DFT results

Gd-doped tetragonal (P42/nmc) ZrO₂ with Gd on 6.25% of cation sites and compensating vacancies on 1.56% of O sites, clamped to the polar phase's (001) plane at -2% biaxial strain, in its own lowest orientation, one quasi-random Zr30Gd2O63 cell
functional: r2SCAN+rVV10
remark: not checked against measurements
mean optical permittivity: 5.06

bare rutile TiO2(110), reaction Ti(OCH3)3* + CH3OH(g) → Ti(OCH3)4* + H* (on O) at a top Ti atom (originally bonded to 5 O), 1.15 nm² cell
functional: RPBE//r2SCAN+rVV10
remark: not checked against measurements; a state may be metastable; sensitive to the slab's thickness
reaction energy of the ligand's uptake: 0.23 eV

SiO₂/Si(110) interface, Si atom (bonded to 4 O at 1.57 to 1.74 Å; 2.4 Å from the defect's centre; 2.1 Å into the amorphous SiO2 from the interface) at interstitial H (charge +1; 3.0 Å into the amorphous SiO2 from the interface) in a stack
functional: r2SCAN ΔSCF on HSE06 geometries
remark: atoms' shifts narrowly missed their lab check; one small model of the interface; the frozen core made Si's shifts 12% too large in test molecules; includes this model's interface dipole
core-level Si 2p binding-energy shift (relative to the mean line inside the Si without the defect): 4.91 eV

Rh₂Si(101) surface (No. 62), outer planes as cut: Si/Rh/Rh/Si at depths of 0.0/0.4/1.2/1.5 Å, axes: 5.5 × 3.9 × 7.4 Å
functional: optB88-vdW//rev-vdW-DF2
remark: not checked against measurements
work function: 4.8 eV

amorphous In-Zn-O with In:Zn = 1:1, Zn atom (neighbours O at 1.85, 1.89 and 1.94 Å; nearest metal Zn at 2.93 Å; 2.16 Å from the defect) at an O vacancy (charge +2; the missing O was bonded to 1 In and 3 Zn; nearest metals Zn at 2.0 Å, Zn at 2.2 Å, Zn at 2.5 Å, In at 2.6 Å and Zn at 3.4 Å)
functional: LAK on r2SCAN geometries
remark: such values missed their lab check; a learned potential made the glass
quadrupole coupling C_Q of ⁶⁷Zn: 53.4 MHz
field-gradient asymmetry η: 0.30

adsorbate-free Si(100) with buckled Si-Si dimers in a p(2×2) arrangement, Al atom (bonded to H and 2 C, and to 3 Si of the surface) of intact adsorbed AlHMe2, coverage 0.85 per nm²
functional: PBEsol ΔSCF on r2SCAN+rVV10 geometries
remark: not checked against measurements; at best metastable, as a reacted form is lower; less sure, as electrons probably drifted into a level that the hole pulls down
core-level Al 2p3/2 binding-energy shift (relative to Al bonded to H and 2 C in gaseous AlHMe2): -0.36 eV

amorphous HfO2 with 6.7 OH per nm², reaction O-[C3H9Si]* + HfCpCl3 → O-Hf(C5H5)Cl2* + [C3H9Si]Cl (HfCpCl3 = trichloro(cyclopentadienyl)hafnium) at a full inhibitor layer of (dimethylamino)trimethylsilane (bound by SiMe3(NMe2) + H* → SiC3H9* + C2H7N; 2.5 per nm²), less one molecule per cell,, 1.19 nm² cell, gas at 10 Pa
functional: transition-state theory on r2SCAN+rVV10
remark: not checked against measurements; one patch of a glass that a learned potential made; with estimated vibrations
log10 of the net rate per site in s⁻¹, ignoring competing reactions (150 °C): -14.7
log10 of the net rate per site in s⁻¹, ignoring competing reactions (250 °C): -12.3
log10 of the net rate per site in s⁻¹, ignoring competing reactions (350 °C): -10.8

amorphous Ga-Zn-O with Ga:Zn = 2:1, O atom (neighbours Ga at 1.88 Å (which has 4 O), Ga at 1.93 Å (3 O), Zn at 2.10 Å (5 O), Zn at 2.19 Å (4 O); 2.89 Å from the defect) at an O vacancy holding one H (charge 0; as H on metal; the missing O was bonded to 2 Ga and 1 Zn; nearest metals Ga at 1.7 Å, Ga at 2.1 Å, Zn at 2.2 Å, Ga at 3.1 Å and Ga at 3.3 Å)
functional: HSE06 on r2SCAN geometries
remark: a learned potential made the glass; it may ionize in a larger cell; this form is never the stable one in HSE06
net s spin on the atom (in its PAW sphere): 0.009 electrons
net p spin on the atom (in its PAW sphere): 0.053 electrons

BH₃* + Cl* → BH₂* + HCl* on Rh(111) (4.0 Cl/nm² precoverage), 1.01 nm² cell
functional: r2SCAN+rVV10//rev-vdW-DF2
remark: the same calculation in rev-vdW-DF2 missed its lab check on clean surfaces' barriers; only an estimate, as no saddle converged; the slab's lower magnetic state isn't used; the clean surface's value is doubtful
energy of the transition state less that on the clean surface, both relative to the gas: 0.12 eV

gaseous ScCl3, name: scandium trichloride
functional: ωB97M-V without VV10//ωB97X-D3(BJ)
dipole moment: 0.01 D

gas-phase reaction AsCl2(NEtMe) → AsCl2 + NEtMe
functional: ωB97M(2)//PBE0-D3(BJ)
remark: not checked against measurements
bond dissociation enthalpy at 298 K: 260.6 kJ/mol

gas-phase DEA reaction e⁻ + AsBr → As + Br⁻
functional: CCSD(T)//ωB97X-D3(BJ)
remark: not checked against measurements
thermochemical threshold energy at 0 K: -0.81 eV